Bernal-stacked bilayer BN in the parallel Ab Bc configuration, in-plane lattice strained -1% along both axes, site letters run upward, cations lowercase and anions uppercase / LDA (remark: not checked against measurements) / valence band maximum relative to the vacuum above: -5.950 eV / conduction band minimum relative to the vacuum above: -1.566 eV
gas-phase SbO₂(OH) fragmentation yielding SbO₂ and OH / ωB97M-V//ωB97X-D3(BJ) (remark: not checked against measurements) / bond dissociation energy at 0 K: 2.71 eV
dissociation of adsorbed Ti(CH₃) into adsorbed Ti and adsorbed CH₃ on the mixed N/Ti-terminated TiN(100) surface / rev-vdW-DF2 (remark: this method missed its lab check) / activation barrier from the adsorbed reactant: 1.17 eV
am-SiO₂ with a surface OH concentration of 4.1 per nm², F atom (bonded to Si) of intact adsorbed SiF2, θ = 0.69 nm⁻² / HSE06 ΔSCF on r²SCAN+rVV10 geometries (remark: not checked against measurements; one small patch, and a learned potential made the glass; the surface is metastable, as it has a lower form; at best metastable, as a reacted form is lower) / core-level F 1s binding-energy shift (relative to F bonded to Si in gaseous SiF2): -1.95 eV
beta-silicon nitride, carbon interstitial defect, charge +3, spin 1/2, about Cs symmetry, nucleus: C with 3 N at 1.41 to 1.43 Å and 2 Si at 2.18 Å, part of the defect and with the most spin / HSE06 / isotropic ¹³C hyperfine coupling a: 233 MHz / axial ¹³C hyperfine coupling b (A∥ = a + 2b): 61.8 MHz / net spin on the atom (in its Voronoi cell): 0.544 electrons / net s spin on the atom (in its PAW sphere): 0.041 electrons / net p spin on the atom (in its PAW sphere): 0.315 electrons
gaseous SiH(NHtBu)⁺, doublet, cation of: (tert-butylamido)hydridosilicon / ωB97X-D3(BJ) / Hirshfeld charge on the Si atom: 0.66 e / Hirshfeld charge on the lone H on the central Si: 0.02 e / Hirshfeld charge on the tert-butylamido ligand: 0.31 e / Hirshfeld spin population on the Si atom: 0.77 / Hirshfeld spin population on the lone H on the central Si: 0.13 / Hirshfeld spin population on the tert-butylamido ligand: 0.10
a free-standing (101) film of 8 cation layers cut from polar orthorhombic (Pca21) ZrO2, polar axis c, 1×2 cell, with 1 × (O²⁻ added on the positive face and O²⁻ taken off on the negative face) per 74 Å² cell / r²SCAN+rVV10 (remark: not checked against measurements) / change from the bulk in the spacing between cation layers 1 and 2 (counted from the polarization's positive face): -19.4 % / change from the bulk in the spacing between cation layers 2 and 3 (counted from the polarization's positive face): 7.5 % / change from the bulk in the spacing between cation layers 3 and 4 (counted from the polarization's positive face): -2.3 % / change from the bulk in the spacing between cation layers 4 and 5 (counted from the polarization's positive face): 0.3 % / change from the bulk in the spacing between cation layers 5 and 6 (counted from the polarization's positive face): -0.6 % / change from the bulk in the spacing between cation layers 6 and 7 (counted from the polarization's positive face): 3.6 %
fluorinated wurtzite ZnO(10-10), with 11.9 F per nm², ligand transfer F* + HBr → Br* + HF, which hands Br to a top Zn atom (originally bonded to 4 F and 1 O), 1.34 nm² cell / RPBE//r²SCAN+rVV10 (remark: r2SCAN+rVV10 missed its lab check on barriers; a higher saddle may lie on the way; the saddle covers only a later part of the step; the saddle covers only part of the step; the surface is metastable, as it has a lower form) / reverse barrier (from the adsorbed products): 0.92 eV
HfO₂ (Pca2₁), film orientation (001), biaxial strain 0%, domain state: single, tensor axes: 1 = long axis, 3 = P direction from the fluorite reference / r²SCAN+rVV10 (remark: not checked against measurements) / piezoelectric constant e33: -1.40 C/m² / piezoelectric constant e31: -1.56 C/m² / piezoelectric constant e32: -1.44 C/m² / piezoelectric constant e15: -0.23 C/m² / piezoelectric constant e24: 0.64 C/m²
splitting of chemisorbed Mo(CH₃) into a molybdenum adatom and adsorbed CH₃ on Mo(321) / RPBE//rev-vdW-DF2 (remark: no saddle, as the path falls straight to the products) / energy of the proposed path's top above the adsorbed reactant: 0.04 eV
amorphous In-Zn oxide (In:Zn = 2:1), In atom (bonded to 6 O at 2.14 to 2.21 Å), defect-free, quenched sample 1 / r2SCAN (remark: such values missed their lab check, which had only other elements; a learned potential made the glass) / quadrupole coupling C_Q of ¹¹⁵In: -82 MHz / field-gradient asymmetry η: 0.18
free pair of neutral ruthenium and lutetium atoms, lowest electronic state found, head-on collision, vs. center-of-mass energy / scalar-relativistic r²SCAN (remark: not checked against measurements) / distance of closest approach (at 1000 eV): 0.705 Å / distance of closest approach (at 3000 eV): 0.522 Å
gaseous Si(GeH3)(NMe2)3 / PBE0-D3(BJ) / Si-Ge distance (centre to ligand): 2.390 Å / Si-N distance (centre to ligand): 1.717 Å / intrinsic atomic orbital charge on the central Si: 1.21 e / Bader charge on the central Si: 2.71 e
Al-doped monoclinic HfO₂ (P21/c) with Al on 6.25% of cation sites and charge-compensating vacancies on 1.56% of O sites, zero stress, one Hf₃₀Al₂O₆₃ special quasirandom structure (SQS) / PBEsol (remark: not checked against measurements) / calculated band gap (counting any defect levels): 4.0 eV
reaction Al(CH3CH(CH2)CH3)(hfac)* → Al(CH3CH(CH2)CH3)* + hfac* on Al-terminated θ-CuAl2(001), hfac: hexafluoroacetylacetonate / harmonic transition-state theory on r²SCAN+rVV10//rev-vdW-DF2 (remark: the same calculation in rev-vdW-DF2 missed its lab check on barriers; the surface itself rearranges; the barrier may be too low, as DFT didn't follow the whole path) / log10 of the backward rate constant in s⁻¹ (300 °C, per site at unit coverages): 5.2
GaN [F-43m], antiphase boundary on (112), after sliding sideways from the ideal structure, mean of two inequivalent boundaries / r2SCAN (remark: not checked against measurements; the two boundaries charge each other, so it depends on their spacing) / fault energy: 4050 mJ/m²